DFT results

Crystal  Space group  System  Method  Remark  Result
triclinic ordered Hf<sub>0.5</sub>Zr<sub>0.5</sub>O<sub>2</sub>  P-1, no. 2  substitutional C on the O site (C<sub>O</sub>), chemically ordered alloy, 2i lattice site, neighbour shell of 1 Hf, 2 Zr and 1 O with mean radius 2.20 Å  G0W0@r²SCAN + r²SCAN relaxation energies  the host's gap may be too narrow; not converged with the cell's size; not checked against measurements  transition level above valence band (-1/-2) 3.48 eV
wurtzite GaN  P63mc  interstitial Ir, net spin 0 μB at charge +1 and 1 μB at charge 0  r²SCAN  this method missed its lab check  transition level above valence band (+1/0) 1.63 eV; transition level below conduction band (+1/0) 0.73 eV
orthorhombic HfO<sub>2</sub>  Pca2<sub>1</sub>, no. 29  H–H complex (H<sub>i</sub>–H<sub>i</sub>), energetically preferred configuration in each charge state  r²SCAN  not checked against measurements  transition level above valence band (0/-2) 3.28 eV; pressure coefficient of the transition level's height above the valence band (0/-2) 4 meV/GPa; pressure coefficient of the transition level's depth below the conduction band (0/-2) 7 meV/GPa
MgAl2O4 spinel  Fd-3m  interstitial Cl  r²SCAN with HSE06 band edges  a lower state may be missing; not converged with the cell's size; the carriers may be the host's own; a charge may not be stable; the host's gap may be too narrow  transition level above valence band (+2/+1) 0.81 eV; transition level below conduction band (+2/+1) 6.37 eV
MgO  Fm-3m  P on O's site, in its lowest form at each charge  DD-r²SCAN  not checked against measurements  transition level above valence band (+1/0) 3.26 eV; pressure coefficient of the transition level's height above the valence band (+1/0) 12 meV/GPa; pressure coefficient of the transition level's depth below the conduction band (+1/0) 52 meV/GPa
α-Al2O3  R-3c  interstitial Cl  HSE06  a lower state may be missing; the guest may have taken a host atom's site; the host's gap may be too narrow; this method missed its lab check  transition level above valence band (+3/+1) 1.76 eV; transition level below conduction band (+3/+1) 6.35 eV; transition level above valence band (+1/-1) 3.84 eV; transition level below conduction band (+1/-1) 4.27 eV
Mo atom inserted into amorphous Zn<sub>2</sub>SiO<sub>4</sub>  -  averaged over the lowest-energy site in each cell  PBEsol on r²SCAN geometries  not checked against measurements; a learned potential made the glass; charge or spin leaves the guest in some cells; an electronic state is unsure  transition level above valence band (+1/0) 2.14 eV
m-ZrO<sub>2</sub>  -  substitutional B on the O site (B<sub>O</sub>), at the 4e position, surrounded by 3 zirconium and 1 oxygen atoms averaging 2.21 Å away  r²SCAN with HSE06 band edges  the host's gap may be too narrow  transition level above valence band (+3/+1) 3.60 eV; transition level below conduction band (+3/+1) 1.60 eV; transition level above valence band (-1/-3) 4.57 eV; transition level below conduction band (-1/-3) 0.64 eV
cubic Cu<sub>2</sub>O  Pn-3m, no. 224  Cl–H complex (Cl<sub>O</sub>–H<sub>i</sub>), energetically preferred configuration in each charge state  r²SCAN  not checked against measurements  transition level above valence band (0/-1) 0.69 eV; pressure coefficient of the transition level's height above the valence band (0/-1) -60 meV/GPa; pressure coefficient of the transition level's depth below the conduction band (0/-1) 78 meV/GPa
adatom of S on free-standing puckered monolayer SnS  -  -  rev-vdW-DF2  one charge is never the lowest in HSE06 (negative U); such values missed their lab check  transition level above valence band (0/-1) 1.17 eV; transition level below conduction band (0/-1) 0.34 eV; transition level relative to the vacuum level (0/-1) -3.62 eV; transition level above valence band (-1/-2) 1.18 eV; transition level below conduction band (-1/-2) 0.33 eV; transition level relative to the vacuum level (-1/-2) -3.61 eV
4H-SiC  -  substitutional S on the Si site (S<sub>Si</sub>), at the k site of the Si sublattice, magnetization 0 μB (charge state 0) and 1 μB (charge state -1), metastable geometry in charge state 0  HISS  this method missed its lab check  transition level above valence band (0/-1) 3.31 eV; transition level below conduction band (0/-1) 0.37 eV
rhombohedral BaTiO3  R3m  B on O's site  G0W0@r²SCAN + r²SCAN relaxation energies  not converged with the cell's size; a charge may not be stable; the carriers may be the host's own; the host's gap is unsure; not checked against measurements  transition level above valence band (-2/-3) 3.73 eV
substitutional defect (OH)_Se in an unsupported 2H-MoSe<sub>2</sub> monolayer  -  -  HSE06  such values missed their lab check  transition level above valence band (+1/0) 1.25 eV; transition level below conduction band (+1/0) 0.73 eV; transition level relative to the vacuum level (+1/0) -4.47 eV
C  Fd-3m  Ga on C's site, net spin 2 μB at charge +1 and 1 μB at charge 0  DD-r²SCAN  -  transition level above valence band (+1/0) 0.21 eV; transition level below conduction band (+1/0) 5.38 eV
O_i in a-In<sub>2</sub>O<sub>3</sub>  -  at a site where it rests at charge 0 as a peroxide ion, with O bonded to In at 2.13 Å, and O bonded to In at 2.11 Å, In at 2.17 Å  r²SCAN  a learned potential made the glass; not checked against measurements, and a related check on crystals missed; one site in one model; includes a lasting rearrangement of the glass  transition level above valence band (0/-2) 0.53 eV
substitutional defect Ge_Sn in an unsupported 1T-SnSe<sub>2</sub> sheet one monolayer thick  -  -  HSE06  such values missed their lab check  transition level above valence band (+2/0) 0.17 eV; transition level below conduction band (+2/0) 1.35 eV; transition level relative to the vacuum level (+2/0) -6.40 eV
an adatom of Si on free-standing monolayer 2H-MoTe2  -  -  HSE06  the same atoms are lower as another defect; such values missed their lab check  transition level above valence band (+2/+1) 0.28 eV; transition level below conduction band (+2/+1) 1.29 eV; transition level relative to the vacuum level (+2/+1) -4.94 eV; transition level above valence band (+1/0) 0.75 eV; transition level below conduction band (+1/0) 0.81 eV; transition level relative to the vacuum level (+1/0) -4.46 eV
a vacancy of W beside a vacancy of S in free-standing monolayer 2H-WS2  -  -  rev-vdW-DF2  such values missed their lab check  transition level above valence band (-1/-2) 2.05 eV; transition level below conduction band (-1/-2) -0.19 eV; transition level relative to the vacuum level (-1/-2) -3.88 eV
P_S substitutional impurity in unsupported Janus monolayer WSSe with 2H structure  -  -  rev-vdW-DF2  such values missed their lab check  transition level above valence band (+1/0) -0.38 eV; transition level below conduction band (+1/0) 2.12 eV; transition level relative to the vacuum level (+1/0) -6.01 eV; transition level above valence band (0/-1) 0.56 eV; transition level below conduction band (0/-1) 1.18 eV; transition level relative to the vacuum level (0/-1) -5.08 eV
α-AlF<sub>3</sub>  -  substitutional Co on the Al site (Co<sub>Al</sub>)  HSE06  less sure for a partly filled d or f shell; the host's gap may be too narrow; this method missed its lab check  transition level above valence band (+1/0) 1.03 eV; transition level below conduction band (+1/0) 9.50 eV; transition level above valence band (0/-1) 4.89 eV; transition level below conduction band (0/-1) 5.65 eV
vanadium substitutional V_Hf in free-standing ML 1T-HfS<sub>2</sub>  -  -  dielectric-dependent range-separated hybrid r²SCAN  such values missed their lab check  transition level above valence band (0/-1) 1.15 eV; transition level below conduction band (0/-1) 1.91 eV; transition level relative to the vacuum level (0/-1) -6.35 eV; transition level above valence band (-1/-2) 2.56 eV; transition level below conduction band (-1/-2) 0.49 eV; transition level relative to the vacuum level (-1/-2) -4.93 eV
In3AlAs4  P-43m  Si on As's site, an ordered alloy  HSE06  not converged with the cell's size; spin-orbit coupling matters here, and is left out; not checked against measurements  transition level above valence band (0/-1) 0.05 eV; transition level below conduction band (0/-1) 0.98 eV
GaAl7N8  Cm  interstitial W, an ordered alloy  r²SCAN with HSE06 band edges  a lower state may be missing; spin-orbit coupling matters here, and is left out; less sure for a partly filled d or f shell; a charge may not be stable; the host's gap may be too narrow  transition level above valence band (0/-1) 5.07 eV; transition level below conduction band (0/-1) 0.16 eV; transition level above valence band (-1/-2) 5.18 eV; transition level below conduction band (-1/-2) 0.05 eV
an adatom of H on free-standing monolayer MoS2 (2H) under 4% biaxial tension  -  -  dielectric-dependent range-separated hybrid r²SCAN  a shallow level, mostly set by the cell's size; depends on the cell's size; such values missed their lab check  transition level above valence band (+1/0) 1.04 eV; transition level below conduction band (+1/0) 0.72 eV; transition level relative to the vacuum level (+1/0) -5.33 eV